With scalar-relativistic PBE0, we obtain for a neutral O atom interacting with a neutral Fe atom in vacuum (lowest-lying state found, unrestricted orbitals) (remark: unlike r2SCAN's) an excess of α over β electrons at an interatomic distance of 0.45 Å of 0.00 and an excess of α over β electrons at an interatomic distance of 0.8 Å of 0.00.

Calculations on a neutral Be atom interacting with a neutral Mg atom in vacuum (lowest-lying state found, unrestricted orbitals) with scalar-relativistic r2SCAN yield an excess of α over β electrons at an interatomic distance of 0.25 Å of 2, an excess of α over β electrons at an interatomic distance of 0.35 Å of 2, an excess of α over β electrons at an interatomic distance of 0.4 Å of 2, an excess of α over β electrons at an interatomic distance of 0.45 Å of 2, an excess of α over β electrons at an interatomic distance of 0.5 Å of 2 and an excess of α over β electrons at an interatomic distance of 0.6 Å of 2.

Calculations on a neutral Sc atom interacting with a neutral Pb atom in vacuum (lowest-lying state found, unrestricted orbitals) with scalar-relativistic Hartree-Fock (remark: unlike r2SCAN's) yield an excess of α over β electrons at an interatomic distance of 1.5 Å of 3, an excess of α over β electrons at an interatomic distance of 2 Å of 3, an excess of α over β electrons at an interatomic distance of 2.2 Å of 3, an excess of α over β electrons at an interatomic distance of 2.4 Å of 3 and an excess of α over β electrons at an interatomic distance of 2.6 Å of 3.

Calculations on a neutral Fe atom interacting with a neutral Bi atom in vacuum (lowest-lying state found, unrestricted orbitals) with scalar-relativistic MP2 (remark: unlike r2SCAN's) yield an excess of α over β electrons at an interatomic distance of 0.9 Å of 1, an excess of α over β electrons at an interatomic distance of 1.3 Å of 3, an excess of α over β electrons at an interatomic distance of 1.4 Å of 1 and an excess of α over β electrons at an interatomic distance of 1.8 Å of 5.

With scalar-relativistic r2SCAN, we obtain for a neutral Ar atom interacting with a neutral As atom in vacuum (lowest-lying state found, unrestricted orbitals) an excess of α over β electrons at an interatomic distance of 0.5 Å of 5, an excess of α over β electrons at an interatomic distance of 0.6 Å of 3, an excess of α over β electrons at an interatomic distance of 0.7 Å of 3, an excess of α over β electrons at an interatomic distance of 0.8 Å of 3, an excess of α over β electrons at an interatomic distance of 0.9 Å of 1 and an excess of α over β electrons at an interatomic distance of 1 Å of 1.

Calculations on an isolated pair of neutral Tc and Pd atoms (lowest electronic state found, spin-unrestricted) with scalar-relativistic r2SCAN yield an excess of α over β electrons at an interatomic distance of 0.8 Å of 3, an excess of α over β electrons at an interatomic distance of 0.9 Å of 3, an excess of α over β electrons at an interatomic distance of 1 Å of 3, an excess of α over β electrons at an interatomic distance of 1.1 Å of 1, an excess of α over β electrons at an interatomic distance of 1.2 Å of 1 and an excess of α over β electrons at an interatomic distance of 1.3 Å of 1.

With scalar-relativistic CCSD(T), we obtain for an isolated pair of neutral Ru and Bi atoms (lowest electronic state found, spin-unrestricted) (remark: less sure, as one determinant describes the pair poorly; unlike r2SCAN's) an excess of α over β electrons at an interatomic distance of 1.3 Å of 1.

Calculations on a neutral Co atom interacting with a neutral Sb atom in vacuum (lowest-lying state found, unrestricted orbitals) with scalar-relativistic ωB97M-V (remark: unlike r2SCAN's) yield an excess of α over β electrons at an interatomic distance of 1.4 Å of 4, an excess of α over β electrons at an interatomic distance of 1.5 Å of 4 and an excess of α over β electrons at an interatomic distance of 2.2 Å of 2.

With scalar-relativistic r2SCAN, we obtain for an isolated pair of neutral Be and Cl atoms (lowest electronic state found, spin-unrestricted) an excess of α over β electrons at an interatomic distance of 0.07 Å of 3, an excess of α over β electrons at an interatomic distance of 0.1 Å of 3, an excess of α over β electrons at an interatomic distance of 0.125 Å of 1, an excess of α over β electrons at an interatomic distance of 0.15 Å of 1, an excess of α over β electrons at an interatomic distance of 0.2 Å of 1 and an excess of α over β electrons at an interatomic distance of 0.25 Å of 1.

Calculations on a neutral Tc atom interacting with a neutral Ba atom in vacuum (lowest-lying state found, unrestricted orbitals) with scalar-relativistic Hartree-Fock (remark: unlike r2SCAN's) yield an excess of α over β electrons at an interatomic distance of 0.6 Å of 5, an excess of α over β electrons at an interatomic distance of 1.8 Å of 3 and an excess of α over β electrons at an interatomic distance of 2 Å of 3.

Calculations on a neutral Ge atom interacting with a neutral Re atom in vacuum (lowest-lying state found, unrestricted orbitals) with scalar-relativistic r2SCAN (remark: spin-contaminated, so the true ground state's may differ) yield an excess of α over β electrons at an interatomic distance of 2.2 Å of 3.

Calculations on a neutral F atom interacting with a neutral Nb atom in vacuum (lowest-lying state found, unrestricted orbitals) with scalar-relativistic r2SCAN (remark: spin-contaminated, so the true ground state's may differ) yield an excess of α over β electrons at an interatomic distance of 1.1 Å of 0.00 and an excess of α over β electrons at an interatomic distance of 1.2 Å of 0.00.

With scalar-relativistic PBE0, we obtain for a neutral K atom interacting with a neutral Y atom in vacuum (lowest-lying state found, unrestricted orbitals) (remark: unlike r2SCAN's) an excess of α over β electrons at an interatomic distance of 1 Å of 4, an excess of α over β electrons at an interatomic distance of 1.2 Å of 2 and an excess of α over β electrons at an interatomic distance of 1.3 Å of 2.

With scalar-relativistic Hartree-Fock, we obtain for a neutral Tc atom interacting with a neutral Bi atom in vacuum (lowest-lying state found, unrestricted orbitals) (remark: unlike r2SCAN's) an excess of α over β electrons at an interatomic distance of 0.5 Å of 2, an excess of α over β electrons at an interatomic distance of 1.3 Å of 2, an excess of α over β electrons at an interatomic distance of 1.4 Å of 4, an excess of α over β electrons at an interatomic distance of 1.5 Å of 6, an excess of α over β electrons at an interatomic distance of 1.6 Å of 6 and an excess of α over β electrons at an interatomic distance of 1.8 Å of 6.

Calculations on a neutral Cd atom interacting with a neutral Sn atom in vacuum (lowest-lying state found, unrestricted orbitals) with scalar-relativistic Hartree-Fock (remark: unlike r2SCAN's) yield an excess of α over β electrons at an interatomic distance of 0.5 Å of 2 and an excess of α over β electrons at an interatomic distance of 1.1 Å of 2.

With scalar-relativistic r2SCAN, we obtain for a neutral Rh atom interacting with a neutral Cs atom in vacuum (lowest-lying state found, unrestricted orbitals) an excess of α over β electrons at an interatomic distance of 1 Å of 0.00, an excess of α over β electrons at an interatomic distance of 1.1 Å of 0.00, an excess of α over β electrons at an interatomic distance of 1.2 Å of 0.00, an excess of α over β electrons at an interatomic distance of 1.3 Å of 0.00, an excess of α over β electrons at an interatomic distance of 1.4 Å of 0.00 and an excess of α over β electrons at an interatomic distance of 1.5 Å of 0.00.

With scalar-relativistic r2SCAN, we obtain for a neutral Ca atom interacting with a neutral Ir atom in vacuum (lowest-lying state found, unrestricted orbitals) an excess of α over β electrons at an interatomic distance of 1.3 Å of 1, an excess of α over β electrons at an interatomic distance of 1.4 Å of 1, an excess of α over β electrons at an interatomic distance of 1.5 Å of 1, an excess of α over β electrons at an interatomic distance of 1.6 Å of 1, an excess of α over β electrons at an interatomic distance of 1.8 Å of 1 and an excess of α over β electrons at an interatomic distance of 2 Å of 1.

Calculations on an isolated pair of neutral Ru and Hg atoms (lowest electronic state found, spin-unrestricted) with scalar-relativistic r2SCAN (remark: spin-contaminated, so the true ground state's may differ) yield an excess of α over β electrons at an interatomic distance of 1.3 Å of 2.

With scalar-relativistic r2SCAN, we obtain for a neutral Zr atom interacting with a neutral Ba atom in vacuum (lowest-lying state found, unrestricted orbitals) an excess of α over β electrons at an interatomic distance of 0.9 Å of 2, an excess of α over β electrons at an interatomic distance of 1 Å of 2, an excess of α over β electrons at an interatomic distance of 1.1 Å of 2, an excess of α over β electrons at an interatomic distance of 1.2 Å of 2, an excess of α over β electrons at an interatomic distance of 1.3 Å of 4 and an excess of α over β electrons at an interatomic distance of 1.4 Å of 4.

With scalar-relativistic ωB97M-V, we obtain for a neutral Na atom interacting with a neutral Os atom in vacuum (lowest-lying state found, unrestricted orbitals) (remark: unlike r2SCAN's) an excess of α over β electrons at an interatomic distance of 0.6 Å of 1 and an excess of α over β electrons at an interatomic distance of 0.9 Å of 1.

Calculations on a neutral Mg atom interacting with a neutral Cd atom in vacuum (lowest-lying state found, unrestricted orbitals) with scalar-relativistic MP2 (remark: unlike r2SCAN's) yield an excess of α over β electrons at an interatomic distance of 1.6 Å of 0.00.

Calculations on an isolated pair of neutral Na and Cu atoms (lowest electronic state found, spin-unrestricted) with scalar-relativistic r2SCAN (remark: spin-contaminated, so the true ground state's may differ) yield an excess of α over β electrons at an interatomic distance of 0.9 Å of 0.00, an excess of α over β electrons at an interatomic distance of 1 Å of 0.00 and an excess of α over β electrons at an interatomic distance of 1.1 Å of 0.00.

Calculations on a neutral Cr atom interacting with a neutral In atom in vacuum (lowest-lying state found, unrestricted orbitals) with scalar-relativistic ωB97M-V (remark: unlike r2SCAN's) yield an excess of α over β electrons at an interatomic distance of 0.3 Å of 1, an excess of α over β electrons at an interatomic distance of 0.6 Å of 1, an excess of α over β electrons at an interatomic distance of 1 Å of 1, an excess of α over β electrons at an interatomic distance of 1.1 Å of 1, an excess of α over β electrons at an interatomic distance of 1.2 Å of 3 and an excess of α over β electrons at an interatomic distance of 1.6 Å of 3.

Calculations on a neutral Al atom interacting with a neutral Xe atom in vacuum (lowest-lying state found, unrestricted orbitals) with scalar-relativistic r2SCAN yield an excess of α over β electrons at an interatomic distance of 1.2 Å of 1, an excess of α over β electrons at an interatomic distance of 1.3 Å of 1, an excess of α over β electrons at an interatomic distance of 1.4 Å of 1, an excess of α over β electrons at an interatomic distance of 1.5 Å of 1, an excess of α over β electrons at an interatomic distance of 1.6 Å of 1 and an excess of α over β electrons at an interatomic distance of 1.8 Å of 1.